Relaxed structures from a DFT study of interstitial Cu at the Ga core of the 30° Shockley partial in GaSb (F-43m)

They can include metastable forms and reference structures, such as a clean host or a free molecule. Learned potentials proposed many of the starting structures, and made any amorphous part.

The defect in the perfect supercell (CuGa288Sb288, charge +3), relaxed in r2SCAN:
577
Lattice="22.5373 -21.2484 0 22.5373 21.2484 0 0 0 17.3492" pbc="T T T"
Ga 12.537 6.985 0.029
Ga 17.626 14.183 0.026
Cu 13.175 11.936 1.131
Sb 31.274 -11.508 2.148
Sb 36.301 -4.395 2.147
Ga 21.284 -17.707 2.16
Sb 21.284 -15.049 2.159
Sb 28.795 -15.048 2.163
Ga 16.275 -14.165 2.159
Ga 23.787 -14.166 2.161
Sb 16.276 -11.508 2.158
Sb 23.787 -11.507 2.16
Ga 33.77 -10.653 2.193
Ga 11.268 -10.624 2.16
Ga 18.778 -10.625 2.16
Ga 26.289 -10.623 2.163
Sb 11.269 -7.967 2.159
Sb 18.78 -7.967 2.16
Sb 26.289 -7.965 2.163
Sb 33.736 -7.917 2.183
Ga 13.772 -7.084 2.161
Ga 21.282 -7.083 2.162
Ga 28.788 -7.073 2.163
Ga 36.323 -7.036 2.193
Sb 6.262 -4.425 2.16
Sb 13.773 -4.427 2.161
Sb 21.283 -4.425 2.163
Sb 28.789 -4.419 2.163
Ga 8.765 -3.544 2.161
Ga 16.276 -3.545 2.163
Ga 23.785 -3.54 2.164
Ga 31.289 -3.536 2.163
Ga 38.821 -3.537 2.166
Sb 1.254 -0.881 2.16
Sb 8.765 -0.886 2.161
Sb 16.278 -0.887 2.164
Sb 23.788 -0.883 2.164
Sb 31.299 -0.879 2.163
Sb 38.812 -0.88 2.161
Ga 3.758 0.001 2.161
Ga 11.268 -0.006 2.163
Ga 18.78 -0.004 2.165
Ga 26.29 0.002 2.164
Ga 33.802 0.004 2.162
Ga 41.318 0.002 2.162
Sb 3.756 2.66 2.16
Sb 11.268 2.653 2.165
Sb 18.783 2.655 2.166
Sb 26.293 2.659 2.164
Sb 33.805 2.661 2.16
Sb 41.317 2.659 2.159
Ga 6.26 3.54 2.163
Ga 13.776 3.517 2.172
Ga 21.287 3.538 2.166
Ga 28.796 3.543 2.163
Ga 36.308 3.543 2.16
Sb 13.793 6.177 2.201
Sb 21.289 6.197 2.167
Sb 28.798 6.201 2.162
Sb 36.309 6.2 2.159
Ga 8.764 7.076 2.168
Ga 16.293 7.07 2.17
Ga 23.792 7.082 2.165
Ga 31.301 7.084 2.161
Sb 16.289 9.732 2.174
Sb 23.793 9.74 2.163
Sb 31.302 9.742 2.159
Ga 18.798 10.614 2.169
Ga 26.296 10.625 2.162
Sb 18.808 13.271 2.199
Sb 26.297 13.283 2.161
Ga 21.309 14.171 2.17
Ga 28.8 14.166 2.161
Sb 21.29 16.828 2.162
Ga 23.794 17.71 2.162
Sb 22.537 -18.589 4.328
Ga 25.04 -17.707 4.33
Sb 17.528 -15.048 4.327
Sb 25.04 -15.049 4.329
Ga 20.031 -14.165 4.329
Ga 27.542 -14.167 4.333
Sb 12.521 -11.507 4.327
Sb 20.032 -11.508 4.328
Sb 27.543 -11.509 4.329
Ga 15.023 -10.625 4.328
Ga 22.534 -10.624 4.33
Ga 30.045 -10.623 4.339
Sb 15.024 -7.967 4.328
Sb 22.535 -7.966 4.33
Sb 30.037 -7.966 4.334
Ga 10.017 -7.084 4.329
Ga 17.527 -7.085 4.33
Ga 25.036 -7.081 4.333
Sb 10.017 -4.426 4.329
Sb 17.529 -4.427 4.331
Sb 25.037 -4.423 4.332
Sb 32.55 -4.413 4.333
Sb 40.07 -4.418 4.335
Ga 5.011 -3.541 4.33
Ga 12.521 -3.545 4.331
Ga 20.031 -3.543 4.332
Ga 27.538 -3.536 4.335
Ga 35.055 -3.537 4.338
Sb 5.009 -0.883 4.329
Sb 12.521 -0.887 4.332
Sb 20.033 -0.885 4.333
Sb 27.543 -0.88 4.332
Sb 35.058 -0.879 4.328
Sb 42.571 -0.88 4.329
Ga 0.001 0.002 4.329
Ga 7.513 -0.003 4.331
Ga 15.026 -0.01 4.335
Ga 22.535 -0.001 4.334
Ga 30.045 0.004 4.333
Ga 37.562 0.004 4.332
Sb 15.03 2.647 4.341
Sb 7.511 2.656 4.331
Sb 22.538 2.657 4.334
Sb 30.049 2.661 4.33
Sb 37.561 2.661 4.328
Ga 10.015 3.534 4.334
Ga 17.531 3.534 4.336
Ga 25.041 3.542 4.333
Ga 32.551 3.544 4.329
Ga 40.065 3.543 4.329
Sb 10.013 6.195 4.336
Sb 17.538 6.194 4.342
Sb 25.043 6.2 4.333
Sb 32.554 6.201 4.328
Ga 20.042 7.076 4.339
Ga 27.546 7.084 4.331
Ga 35.057 7.084 4.329
Sb 12.523 9.732 4.346
Sb 20.041 9.735 4.34
Sb 27.547 9.741 4.33
Ga 15.026 10.624 4.336
Ga 22.544 10.624 4.334
Ga 30.05 10.624 4.329
Sb 15.033 13.284 4.345
Sb 22.548 13.282 4.338
Sb 30.051 13.282 4.329
Ga 17.539 14.177 4.349
Ga 25.05 14.167 4.333
Sb 25.044 16.825 4.329
Ga 20.039 17.712 4.332
Ga 32.527 -7.065 4.431
Ga 12.515 7.07 4.351
Ga 21.284 -17.706 6.498
Sb 28.794 -15.051 6.501
Sb 21.284 -15.048 6.496
Ga 16.275 -14.165 6.497
Ga 23.787 -14.166 6.498
Sb 16.276 -11.508 6.496
Sb 23.787 -11.507 6.496
Sb 31.296 -11.511 6.503
Ga 11.268 -10.625 6.497
Ga 18.779 -10.625 6.497
Ga 26.289 -10.623 6.499
Sb 11.269 -7.967 6.496
Sb 18.78 -7.967 6.497
Sb 26.287 -7.966 6.5
Sb 33.821 -7.977 6.54
Ga 13.772 -7.085 6.498
Ga 21.282 -7.083 6.499
Ga 28.786 -7.077 6.508
Ga 36.316 -7.07 6.514
Sb 6.262 -4.424 6.497
Sb 13.773 -4.427 6.498
Sb 21.283 -4.425 6.5
Sb 28.792 -4.42 6.502
Sb 36.312 -4.417 6.502
Ga 8.765 -3.543 6.498
Ga 16.276 -3.546 6.501
Ga 23.785 -3.54 6.502
Ga 31.292 -3.533 6.507
Ga 38.816 -3.534 6.504
Sb 1.253 -0.882 6.497
Sb 8.765 -0.885 6.498
Sb 16.278 -0.888 6.503
Sb 23.788 -0.883 6.502
Sb 31.299 -0.878 6.5
Sb 38.815 -0.878 6.499
Ga 3.756 0 6.498
Ga 11.268 -0.004 6.501
Ga 18.78 -0.003 6.503
Ga 26.289 0.002 6.502
Ga 33.803 0.004 6.499
Ga 41.319 0.004 6.499
Sb 3.755 2.658 6.497
Sb 11.268 2.655 6.502
Sb 18.783 2.655 6.504
Sb 26.293 2.66 6.501
Sb 33.805 2.661 6.496
Sb 41.318 2.66 6.496
Ga 6.258 3.539 6.501
Ga 13.772 3.534 6.506
Ga 21.286 3.538 6.505
Ga 28.795 3.543 6.5
Ga 36.308 3.544 6.498
Sb 13.775 6.193 6.514
Sb 21.29 6.196 6.507
Sb 28.798 6.201 6.499
Sb 36.309 6.201 6.496
Ga 8.759 7.078 6.506
Ga 16.278 7.079 6.506
Ga 23.793 7.082 6.503
Ga 31.301 7.084 6.498
Sb 16.28 9.739 6.503
Sb 23.793 9.74 6.502
Sb 31.302 9.742 6.497
Ga 11.26 10.615 6.514
Ga 18.785 10.624 6.505
Ga 26.296 10.625 6.5
Sb 18.787 13.282 6.512
Sb 26.298 13.283 6.5
Ga 21.291 14.169 6.503
Ga 28.801 14.166 6.499
Sb 21.288 16.826 6.5
Ga 23.792 17.709 6.499
Sb 22.537 -18.589 8.665
Ga 25.04 -17.707 8.667
Sb 17.528 -15.048 8.664
Sb 25.039 -15.049 8.666
Ga 20.031 -14.165 8.666
Ga 27.541 -14.166 8.669
Sb 12.521 -11.508 8.665
Sb 20.031 -11.508 8.664
Sb 27.54 -11.508 8.667
Ga 15.024 -10.625 8.665
Ga 22.533 -10.624 8.666
Ga 30.04 -10.622 8.669
Sb 15.024 -7.967 8.665
Sb 22.534 -7.966 8.667
Sb 30.044 -7.965 8.671
Ga 10.018 -7.084 8.667
Ga 17.527 -7.085 8.667
Ga 25.035 -7.081 8.67
Ga 32.542 -7.074 8.688
Sb 10.017 -4.426 8.666
Sb 17.529 -4.428 8.668
Sb 25.038 -4.424 8.669
Sb 32.55 -4.419 8.67
Sb 40.069 -4.421 8.669
Ga 5.01 -3.542 8.667
Ga 12.521 -3.544 8.668
Ga 20.03 -3.543 8.67
Ga 27.538 -3.537 8.671
Ga 35.052 -3.532 8.668
Sb 5.009 -0.883 8.666
Sb 12.521 -0.886 8.668
Sb 20.033 -0.885 8.671
Sb 27.543 -0.88 8.669
Sb 35.056 -0.877 8.666
Sb 42.571 -0.881 8.666
Ga 0 0.002 8.667
Ga 7.512 -0.002 8.668
Ga 15.024 -0.004 8.671
Ga 22.535 -0.001 8.672
Ga 30.045 0.005 8.67
Ga 37.56 0.005 8.668
Sb 7.511 2.656 8.668
Sb 15.026 2.654 8.673
Sb 22.538 2.657 8.672
Sb 30.049 2.661 8.667
Sb 37.561 2.662 8.665
Ga 10.014 3.537 8.671
Ga 17.529 3.538 8.673
Ga 25.041 3.542 8.671
Ga 32.552 3.544 8.666
Ga 40.065 3.543 8.666
Sb 10.015 6.196 8.671
Sb 17.531 6.198 8.674
Sb 25.043 6.2 8.671
Sb 32.553 6.201 8.665
Ga 12.518 7.076 8.68
Ga 20.035 7.081 8.674
Ga 27.546 7.083 8.669
Ga 35.057 7.083 8.666
Sb 12.523 9.734 8.673
Sb 20.035 9.739 8.673
Sb 27.547 9.741 8.668
Ga 15.023 10.626 8.67
Ga 22.539 10.624 8.671
Ga 30.05 10.625 8.667
Sb 15.032 13.283 8.673
Sb 22.54 13.283 8.671
Sb 30.052 13.282 8.666
Ga 17.534 14.171 8.679
Ga 25.044 14.167 8.668
Sb 25.043 16.825 8.666
Ga 20.035 17.711 8.669
Ga 21.284 -17.706 10.835
Sb 28.794 -15.051 10.836
Sb 21.284 -15.048 10.833
Ga 16.275 -14.165 10.834
Ga 23.786 -14.166 10.836
Sb 16.276 -11.508 10.833
Sb 23.785 -11.508 10.834
Sb 31.295 -11.509 10.833
Ga 11.269 -10.624 10.834
Ga 18.779 -10.625 10.834
Ga 26.285 -10.623 10.835
Ga 33.795 -10.622 10.831
Sb 11.27 -7.967 10.834
Sb 18.779 -7.968 10.835
Sb 26.288 -7.965 10.837
Sb 33.804 -7.965 10.845
Ga 13.773 -7.084 10.835
Ga 21.28 -7.083 10.836
Ga 28.788 -7.078 10.838
Ga 36.304 -7.072 10.83
Sb 6.262 -4.425 10.834
Sb 13.773 -4.427 10.835
Sb 21.283 -4.425 10.837
Sb 28.793 -4.421 10.837
Sb 36.309 -4.417 10.832
Ga 8.765 -3.543 10.836
Ga 16.276 -3.544 10.838
Ga 23.784 -3.541 10.838
Ga 31.294 -3.535 10.838
Ga 38.813 -3.534 10.835
Sb 1.253 -0.882 10.834
Sb 8.765 -0.885 10.835
Sb 16.278 -0.886 10.838
Sb 23.788 -0.883 10.839
Sb 31.299 -0.878 10.837
Sb 38.814 -0.879 10.835
Ga 3.756 0 10.835
Ga 11.268 -0.005 10.838
Ga 18.78 -0.002 10.84
Ga 26.289 0.003 10.838
Ga 33.801 0.007 10.834
Ga 41.318 0.003 10.835
Sb 3.755 2.658 10.835
Sb 11.268 2.654 10.838
Sb 18.782 2.657 10.841
Sb 26.293 2.66 10.838
Sb 33.804 2.663 10.834
Sb 41.318 2.66 10.834
Ga 6.258 3.539 10.837
Ga 13.772 3.534 10.842
Ga 21.285 3.54 10.841
Ga 28.795 3.544 10.837
Ga 36.308 3.544 10.835
Sb 13.775 6.194 10.845
Sb 21.287 6.198 10.841
Sb 28.798 6.201 10.836
Sb 36.31 6.201 10.833
Ga 8.758 7.08 10.837
Ga 16.276 7.08 10.843
Ga 23.791 7.082 10.84
Ga 31.302 7.084 10.835
Sb 16.28 9.739 10.835
Sb 23.79 9.741 10.838
Sb 31.303 9.742 10.834
Ga 18.784 10.625 10.842
Ga 26.294 10.624 10.837
Sb 18.787 13.283 10.843
Sb 26.296 13.282 10.836
Ga 21.29 14.169 10.84
Ga 28.799 14.165 10.835
Sb 21.288 16.826 10.835
Ga 23.792 17.709 10.836
Sb 22.537 -18.589 13.002
Ga 25.04 -17.707 13.004
Sb 17.528 -15.048 13.002
Sb 25.04 -15.049 13.004
Ga 20.031 -14.166 13.003
Ga 27.542 -14.166 13.005
Sb 12.521 -11.507 13.002
Sb 20.031 -11.508 13.002
Sb 27.537 -11.508 13.002
Ga 15.024 -10.625 13.003
Ga 22.532 -10.624 13.004
Ga 30.036 -10.621 12.995
Sb 15.025 -7.967 13.003
Sb 22.532 -7.966 13.003
Sb 30.043 -7.964 13.005
Ga 10.017 -7.084 13.004
Ga 17.527 -7.085 13.005
Ga 25.033 -7.081 13.004
Ga 32.542 -7.074 13.005
Sb 10.017 -4.426 13.003
Sb 17.529 -4.427 13.005
Sb 25.037 -4.423 13.006
Sb 32.549 -4.418 13.005
Sb 40.069 -4.419 13.002
Ga 5.01 -3.542 13.004
Ga 12.521 -3.545 13.005
Ga 20.03 -3.543 13.007
Ga 27.537 -3.536 13.004
Ga 35.05 -3.529 12.994
Sb 5.009 -0.883 13.003
Sb 12.521 -0.887 13.005
Sb 20.033 -0.885 13.007
Sb 27.542 -0.88 13.006
Sb 35.055 -0.874 13.002
Sb 42.571 -0.88 13.002
Ga 0.001 0.002 13.004
Ga 7.512 -0.003 13.005
Ga 15.025 -0.006 13.008
Ga 22.535 -0.001 13.008
Ga 30.044 0.006 13.004
Ga 37.56 0.004 13.004
Sb 7.511 2.656 13.004
Sb 15.027 2.653 13.008
Sb 22.538 2.657 13.008
Sb 30.048 2.663 13.004
Sb 37.561 2.661 13.003
Ga 10.015 3.535 13.006
Ga 17.529 3.538 13.011
Ga 25.041 3.542 13.008
Ga 32.551 3.545 13.004
Ga 40.065 3.543 13.003
Sb 10.013 6.194 13.003
Sb 17.532 6.199 13.009
Sb 25.043 6.2 13.007
Sb 32.554 6.202 13.003
Ga 12.513 7.078 13.008
Ga 20.036 7.08 13.011
Ga 27.546 7.083 13.006
Ga 35.057 7.084 13.003
Sb 12.515 9.737 12.993
Sb 20.035 9.738 13.008
Sb 27.547 9.741 13.004
Ga 15.011 10.634 12.989
Ga 22.54 10.624 13.008
Ga 30.05 10.624 13.004
Sb 15.027 13.289 12.992
Sb 22.542 13.282 13.005
Sb 30.052 13.282 13.003
Ga 17.531 14.175 13.006
Ga 25.046 14.167 13.006
Sb 25.044 16.825 13.003
Ga 20.038 17.712 13.004
Ga 33.78 -10.616 15.141
Ga 36.294 -7.061 15.14
Sb 16.279 9.74 15.146
Ga 21.284 -17.706 15.172
Sb 28.795 -15.051 15.174
Sb 21.284 -15.049 15.171
Ga 16.275 -14.165 15.172
Ga 23.786 -14.166 15.173
Sb 16.276 -11.508 15.171
Sb 23.785 -11.508 15.171
Sb 31.287 -11.511 15.162
Ga 11.268 -10.624 15.172
Ga 18.779 -10.625 15.172
Ga 26.286 -10.622 15.171
Sb 11.269 -7.967 15.171
Sb 18.78 -7.967 15.172
Sb 26.284 -7.965 15.172
Sb 33.801 -7.962 15.174
Ga 13.772 -7.085 15.172
Ga 21.282 -7.083 15.174
Ga 28.781 -7.074 15.166
Sb 6.262 -4.425 15.171
Sb 13.773 -4.427 15.173
Sb 21.283 -4.425 15.174
Sb 28.789 -4.419 15.172
Sb 36.308 -4.409 15.161
Ga 8.765 -3.544 15.173
Ga 16.276 -3.545 15.175
Ga 23.785 -3.541 15.175
Ga 31.288 -3.529 15.166
Ga 38.816 -3.536 15.168
Sb 1.253 -0.881 15.171
Sb 8.765 -0.886 15.172
Sb 16.278 -0.887 15.175
Sb 23.788 -0.883 15.176
Sb 31.297 -0.875 15.172
Sb 38.815 -0.88 15.172
Ga 3.757 0 15.173
Ga 11.269 -0.006 15.175
Ga 18.78 -0.004 15.177
Ga 26.29 0.002 15.175
Ga 33.8 0.007 15.17
Ga 41.319 0.003 15.172
Sb 3.756 2.659 15.172
Sb 11.268 2.653 15.174
Sb 18.783 2.655 15.177
Sb 26.293 2.66 15.175
Sb 33.804 2.663 15.171
Sb 41.318 2.66 15.171
Ga 6.259 3.538 15.174
Ga 13.773 3.529 15.178
Ga 21.287 3.538 15.178
Ga 28.796 3.543 15.175
Ga 36.308 3.544 15.172
Sb 13.777 6.192 15.172
Sb 21.289 6.197 15.177
Sb 28.798 6.201 15.174
Sb 36.309 6.201 15.171
Ga 8.761 7.078 15.169
Ga 16.279 7.075 15.182
Ga 23.792 7.082 15.177
Ga 31.301 7.084 15.173
Sb 23.793 9.74 15.174
Sb 31.302 9.741 15.171
Ga 18.79 10.624 15.181
Ga 26.296 10.625 15.174
Sb 18.79 13.281 15.169
Sb 26.297 13.283 15.173
Ga 21.296 14.171 15.175
Ga 28.8 14.165 15.173
Sb 21.289 16.827 15.172
Ga 23.794 17.709 15.173
Sb 22.537 -18.588 17.34
Ga 25.041 -17.707 17.342
Sb 17.528 -15.048 17.339
Sb 25.04 -15.048 17.341
Ga 20.031 -14.165 17.341
Ga 27.543 -14.166 17.343
Sb 12.52 -11.508 17.339
Sb 20.031 -11.508 17.34
Sb 27.537 -11.507 17.34
Ga 15.023 -10.625 17.34
Ga 22.534 -10.624 17.342
Ga 30.034 -10.614 17.323
Sb 15.025 -7.967 17.34
Sb 22.535 -7.966 17.342
Sb 30.03 -7.959 17.336
Ga 10.017 -7.084 17.341
Ga 17.527 -7.085 17.342
Ga 25.036 -7.081 17.344
Ga 32.523 -7.061 17.317
Sb 10.018 -4.426 17.341
Sb 17.529 -4.427 17.342
Sb 25.037 -4.423 17.344
Sb 32.54 -4.409 17.336
Sb 40.069 -4.413 17.342
Ga 5.011 -3.541 17.341
Ga 12.521 -3.545 17.342
Ga 20.031 -3.543 17.344
Ga 27.537 -3.536 17.343
Ga 35.042 -3.529 17.321
Sb 5.009 -0.883 17.34
Sb 12.521 -0.887 17.343
Sb 20.033 -0.885 17.345
Sb 27.543 -0.88 17.344
Sb 35.055 -0.874 17.339
Sb 42.572 -0.879 17.341
Ga 0.002 0.002 17.341
Ga 7.513 -0.004 17.342
Ga 15.025 -0.007 17.345
Ga 22.535 -0.001 17.346
Ga 30.045 0.004 17.343
Ga 37.561 0.004 17.341
Sb 7.51 2.655 17.342
Sb 15.027 2.652 17.346
Sb 22.538 2.657 17.346
Sb 30.048 2.66 17.343
Sb 37.561 2.66 17.34
Ga 10.015 3.53 17.345
Ga 17.531 3.534 17.347
Ga 25.041 3.541 17.345
Ga 32.551 3.544 17.341
Ga 40.065 3.543 17.34
Sb 10.008 6.192 17.344
Sb 17.536 6.194 17.346
Sb 25.044 6.199 17.344
Sb 32.553 6.201 17.34
Ga 20.04 7.078 17.347
Ga 27.547 7.084 17.343
Ga 35.057 7.084 17.34
Sb 12.493 9.677 17.295
Sb 20.04 9.736 17.345
Sb 27.547 9.742 17.342
Ga 15.066 10.594 17.331
Ga 22.544 10.624 17.344
Ga 30.051 10.624 17.341
Sb 15.075 13.331 17.295
Sb 22.543 13.283 17.343
Sb 30.052 13.282 17.34
Ga 25.047 14.167 17.343
Sb 25.044 16.825 17.341
Ga 20.042 17.713 17.342
